First-principles data

At the r2SCAN meta-GGA level, a Zn atom (bonded to 5 O; to 4 O without the defect; 3.81 Å from the defect) at interstitial H (charge -1; as H on metal; nearest metals Ga at 1.6 Å, Ga at 2.2 Å, In at 2.2 Å, Ga at 2.8 Å and Zn at 3.0 Å) in non-crystalline InGaZnO4 formed by cooling at 270 kelvin per picosecond (remark: not checked against measurements; a learned potential made the glass; usually not the lowest form at this charge; without the cell's charged background, about 0.2 eV higher per unit of positive charge; with the core hole its sign may differ) shows an initial-state zinc 1s core-electron binding energy minus its mean value in the film without defects of 0.14 eV and a Zn 1s binding energy shift without final-state effects, relative to the same atom in the absence of the defect of -0.09 eV.